First-principles data

a substrate-free film comprising 5 (111) cation planes of the cubic ZrO₂ crystal (P-43m) (at +3% biaxial strain, bare, held to its symmetry) was studied in r²SCAN+rVV10 (remark: not checked against measurements), where its tension-positive in-plane stress of the strain-matched bulk in the direction of the 7.43 Å cell edge equals 7.71 GPa, its yy component of the bulk stress tensor at equal strain (x along the 7.43 Å cell vector, z along the film normal, positive for tension) equals 7.71 GPa and its magnitude of the in-plane shear stress along the 7.43 Å cell edge in the bulk crystal at the same strain equals 0.00 GPa.
Within DFT-r2SCAN, an O atom (bonded to 1 In, 1 Ga and 2 Zn; 2.72 Å from the defect) at an O vacancy (charge 0; the missing O was bonded to 1 In and 3 Zn; nearest metals In at 1.6 Å, Zn at 1.8 Å, Zn at 2.2 Å, Zn at 2.6 Å and In at 3.2 Å) in a-InGaZnO₄ (remark: such values missed their lab check; a learned potential made the glass) is found to have a C_Q(¹⁷O) of 1.79 MHz and an EFG tensor asymmetry of 0.82.
Within transition-state theory with Eckart tunneling on r²SCAN-D4//ωB97X-D3(BJ), the gas-phase reaction Si(OCH3)3(CH2CH2CH3) + Si(OH)3(Si(OH)3) → Si(OCH3)2(Si(OH)3)(CH2CH2CH3) + Si(OH)3(OCH3) (second reactant: a molecular model of an oxygen vacancy, which is an Si-Si bond; surface modeled: silica) (remark: not checked against measurements) is found to have a log10 k at 100 °C (high-pressure limit, k in cm³ molecule⁻¹ s⁻¹) of -35.8, a log10 k at 200 °C (high-pressure limit, k in cm³ molecule⁻¹ s⁻¹) of -32.2, a log10 k at 300 °C (high-pressure limit, k in cm³ molecule⁻¹ s⁻¹) of -29.8 and a log10 k at 400 °C (high-pressure limit, k in cm³ molecule⁻¹ s⁻¹) of -28.1.
Te-doped GaAs (F-43m, 8.1×10²⁰ cm⁻³, 3.7% of As sites substituted) (neutral dopants on a regular lattice, r2SCAN cell of the dopant-free crystal, SOC off) was studied in HSE06 on r²SCAN geometries (remark: not checked against measurements), where its VBM energy of the doped crystal relative to the pristine VBM, after alignment at the host cores equals -0.068 eV, its Bloch spectral weight of the VB edge equals 99 %, its atom-projected weight of Te at the valence band edge E_V equals 3.2 %, its ΔE_CBM (doped minus undoped, host cores aligned) equals -0.068 eV, its spectral weight P_Km(k) of the conduction band edge state equals 98 % and its tellurium character of the conduction band edge equals 0.9 %.
free-standing 2H-WS₂ monolayer containing Fe_W beside V_S was studied in DFT-HSE06, where its thermodynamically stable charge state with the Fermi level at mid-gap equals 0.00 e, its stable charge state, max. equals 1 e and its lowest accessible stable charge state q equals -1 e.
[Ce(C₄H₄O₆)(H₂O)₆]+ (solvent: water) (dodecahedral, doublet, ligand bound by 2 carboxyl O, protonated at alcohol O ×2; ligand, in any protonation state: L-tartrate) was studied in ωB97M-V/SMD//B3LYP-D4 with no outer waters, where its highest occupied MO energy equals -8.999 eV, its energy of the lowest unoccupied molecular orbital (which may be diffuse) equals 0.340 eV, its continuum solvation energy equals -532.6 kJ mol⁻¹ and its total dipole moment (COM origin) equals 25.90 D.
An iron dopant on a silicon site (FeSi) in Si₂N₂O (disilicon dinitride oxide) (Cmc2₁) (energetically preferred configuration in each charge state) was studied in DFT-HSE06 (remark: not checked against measurements), where its E(−/2−) - E_VBM equals 4.64 eV, its pressure coefficient of ε(-1/-2) − E_V equals 25 meV/GPa and its pressure derivative of the (-1/-2) level depth below the conduction-band minimum equals 33 meV/GPa.
Within r²SCAN ΔSCF on HSE06 geometries, a Hf atom (bonded to 5 O at 1.93 to 2.25 Å; 2.4 Å from the defect's centre; 0.5 Å into the amorphous HfO2 from the interface) at an O vacancy with added 2 H (charge +4; 1.2 Å into the amorphous InGaZn4O7 from the interface) in a stack of amorphous HfO₂ film on amorphous InGaZn₄O₇ (remark: atoms' shifts narrowly missed their lab check; one small model of the interface; includes a wider rearrangement of the stack; the passivant doesn't stay bonded at the defect; the frozen core made Hf's shifts 21% too large in test molecules) is found to have a ΔBE(Hf 4f) vs. the interior mean of defect-free amorphous HfO₂ of 0.74 eV.
Within HSE06 on r²SCAN geometries, ZnO (space group P63mc) doped with 2.6×10²¹ cm⁻³ Hf (6.25% of the Zn sublattice) (neutral dopants on a regular lattice, r2SCAN cell of the dopant-free crystal, SOC off) (remark: not checked against measurements) is found to have an impurity scattering potential for electrons (rms matrix element times cell volume) at q = 0.60 Å⁻¹ and 1.05 eV from the conduction band edge of 44 eV Å³.
Within one-shot HSE06 on r²SCAN+rVV10 orbitals and geometries, an M-phase (P21/c) HfO₂ (111) film with 5 layers of metal ions and vacuum on both sides (biaxial strain ε = +3%, bare surfaces) (remark: this method missed its lab check; the k-mesh can miss a band edge) is found to have an ionisation energy I from bulk E_v (mean of top and bottom faces) of 7.88 eV.
Within transition-state theory on optB88-vdW//r²SCAN+rVV10, the reaction MoCp2H2 → C10H11Mo* + H* (by C-H scission; MoCp2H2 = bis(cyclopentadienyl)dihydridomolybdenum) at a full inhibitor layer of acetic acid (bound by AcOH → C2H3O2* + ½ H2; 7.4 per nm²), less one molecule per cell, on clean W(110) (1.48 nm² supercell, gas pressure 10 Pa) (remark: not checked against measurements; a higher saddle may lie on the way; a product has no bond to the surface, and might desorb; with estimated vibrations) is found to have a log10 of the net rate per site in s⁻¹ at 150 °C, ignoring competing reactions of -33.9, a log10 of the net rate per site in s⁻¹ at 250 °C, ignoring competing reactions of -27.6 and a log10 of the net rate per site in s⁻¹ at 350 °C, ignoring competing reactions of -23.3.
Within LDA on r²SCAN+rVV10 geometries, a wurtzite AlN(0001) film sandwiched between Ti-terminated TiN(111) electrodes under short-circuit conditions (8 cation layers thick, rock-salt TiN strained to match the film, abrupt interfaces, single domain) (remark: the same calculation in r2SCAN+rVV10 missed its lab check; sensitive to spin; includes any change in the interface's bonding) is found to have a change in the interfacial barrier E_C − E_F on ferroelectric switching (P away from minus toward the electrode) of -0.26 eV.
Within BEEF-vdW on rev-vdW-DF2 geometries, an ordered monolayer of the thiol C2H6S (R-SH → RS* + ½ H2, R = ethyl) on clean Ru(0001) (remark: not checked against measurements; a small difference, which magnifies errors) is found to have a ΔE_rxn per additional molecule for a coverage change from 3.97 to 4.54 nm⁻² (exothermic if negative) of -1.7 eV and a ΔE_rxn per additional molecule for a coverage change from 4.54 to 5.29 nm⁻² (exothermic if negative) of -1.8 eV.
Within DFT-r2SCAN, a Ga atom (neighbours O at 1.80, 1.83 and 1.85 Å; H at 1.66 Å; nearest metal Zn at 3.09 Å; 1.66 Å from the defect) at an O vacancy holding two H (charge 0; as two H on metals; the missing O was bonded to 1 In, 1 Ga and 2 Zn; nearest metals Ga at 1.8 Å, Zn at 1.8 Å, Zn at 2.5 Å, In at 2.9 Å and Zn at 3.5 Å) in a-In–Ga–Zn–O with cation ratio In:Ga:Zn = 1:3:6 (remark: such values missed their lab check; a learned potential made the glass; includes a lasting rearrangement of the glass) is found to have a C_Q(⁷¹Ga) of 17.1 MHz and an EFG tensor asymmetry of 0.55.
the gas-phase reaction WCl5 + cyclo[OSiH2OSiH2OSiH2] → W(OSiH2OSiH2OSiH2Cl)Cl4 (second reactant: a molecular model of a siloxane ring of three Si; surface modeled: silica) was studied in ωB97M-V//ωB97X-D3(BJ) (remark: not checked against measurements; the new group bends back onto the metal, which a surface may not allow; strong spin-orbit coupling is left out; the bond is only partly broken in the product), where its reaction enthalpy ΔH_r (298 K) equals -64.7 kJ mol⁻¹, its Gibbs free energy change for the reaction at 100 °C and 1 bar equals -2.2 kJ mol⁻¹, its Gibbs free energy change for the reaction at 200 °C and 1 bar equals 14.2 kJ mol⁻¹, its Gibbs free energy change for the reaction at 300 °C and 1 bar equals 30.3 kJ mol⁻¹ and its Gibbs free energy change for the reaction at 400 °C and 1 bar equals 46.1 kJ mol⁻¹.
Within r²SCAN+rVV10, polar orthorhombic (Pca21) ZrO₂ with Ba on 3.12% of the cation sites and compensating vacancies on 1.56% of the O sites (polar-phase (001) in-plane lattice, ε_∥ = +2%, this phase in its lowest-energy epitaxial orientation, single quasirandom Zr₃₁BaO₆₃ supercell) (remark: not checked against measurements) is found to have a ΔE vs. polar Pca21 film of -15.2 meV per formula unit.
Within binary-encounter-Bethe (BEB) theory on Hartree-Fock orbitals with an ωB97M-V threshold, gaseous SnCl3 (name: tin trichloride) (remark: not checked against measurements) is found to have a total electron-impact ionization cross section at 10 eV of 0.0340 Å², a total electron-impact ionization cross section at 12 eV of 0.232 Å², a total electron-impact ionization cross section at 15 eV of 1.50 Å², a total electron-impact ionization cross section at 20 eV of 4.77 Å², a total electron-impact ionization cross section at 30 eV of 8.90 Å² and a total electron-impact ionization cross section at 50 eV of 12.0 Å².
Within optB88-vdW on rev-vdW-DF2 geometries, an ordered monolayer of the thiol C8H18S (R-SH → RS* + H*, R = octyl, H* on a surface anion) on bare GaN(10-10) (4.06 molecules per nm², 2 per cell) (remark: this kind of calculation missed its lab check; such changes were mostly too negative) is found to have a WF shift vs. uncoated substrate (flat-band vacuum-level step) of -0.86 eV.
monoclinic (P21/c) Hf0.5Zr0.5O2 with C on 6.25% of the cation sites (stress-free, one quasi-random Hf15Zr15C2O64 cell) was studied in r²SCAN+rVV10, where its average Bader charge of C equals 2.39 e, its average Bader charge of Hf equals 2.72 e, its average Bader charge of Zr equals 2.68 e and its average Bader charge of O equals -1.34 e.
The recoil ejection of Si(OH) from the surface of α-cristobalite SiO2(101) with 4.9 single silanols per nm² (Si(OH) launched as a whole with 25.19 eV along the outward normal, its Si having 3 bonds to surface O and lying 1.59 Å below the outermost atom, 1.63 nm² surface cell, T = 0 K, single trajectory) was studied in r²SCAN molecular dynamics, where its pull-back force on Si(OH) at 5.23 fs equals 9.80 eV/Å, its pull-back force on Si(OH) at 10.66 fs equals 12.16 eV/Å, its pull-back force on Si(OH) at 17.54 fs equals 8.13 eV/Å, its pull-back force on Si(OH) at 25.41 fs equals 5.85 eV/Å, its pull-back force on Si(OH) at 34.8 fs equals 2.88 eV/Å and its pull-back force on Si(OH) at 45.87 fs equals 2.28 eV/Å.
the intermediate in the aqueous cleavage of the Si-C bond of Si(OH)2F-CH3 (a cluster model of a low-k organosilicate) by OH⁻ (3 further explicit waters, etchant at 1 mol/L, associative path; at this point: adduct) was studied in ωB97M-V/SMD//B3LYP-D4, where its Wiberg bond index (WBI) for the Si-C bond to the departing group equals 0.75, its IAO-derived charge of the silicon center equals 1.82 e and its leaving-carbon IAO charge equals -0.93 e.
Within DFT (LDA), perovskite CaTiO₃ with 1 Ca replaced by La and 1 O by N in a supercell of 8 formula units (most favorable arrangement found, cell and ions relaxed, space group P1, referred to pseudo-cubic axes a ≤ b ≤ c) (remark: the same calculation in r2SCAN+rVV10 missed its lab check; functionals disagree on how polar it is; the cell is polar, so this may be a frozen ferroelectric's response) is found to have a soft-mode frequency along the a axis of 148 1/cm, a soft-mode frequency (E ∥ b) of 95 1/cm, a soft-mode frequency along the c axis of 68 1/cm, a soft-mode fraction of the ionic dielectric constant along a of 0.21, a soft-mode share of the b-axis lattice permittivity of 0.13 and a fractional soft-mode contribution to ε_ion along c of 0.57.
Within DFT-HSE06, a nickel dopant on a gallium site (NiGa) in cubic gallium arsenide (total spin moment of 2 μB in the -1 charge state and 1 μB in the -2 charge state) is found to have an E(−/2−) - E_VBM of 1.26 eV and an E_CBM - E(−/2−) of 0.09 eV. Experiment gives GaAs (F-43m) a defect level above the valence band of 0.35 eV (single crystal, for Ni, acceptor, Ni on Ga site, Ni3+/Ni2+, Hall effect vs temperature) and a defect level below the conduction band of 0.4 eV (for Ni, second acceptor, substitutional, listed for 0 K, DLTS).
the Σ5 (110)/(7-10)[001] asymmetric tilt grain boundary in bcc Mo was studied in LAK + Landauer transport (remark: the same calculation in r2SCAN missed its lab check), where its RA equals 1.12 fΩ m², its mean electron reflection probability for incidence from the (110) grain equals 54.7 %, its mean electron reflection probability for incidence from the (7-10) grain equals 57.9 % and its area-normalized Landauer conductance equals 0.5027 ×10¹⁵ S/m².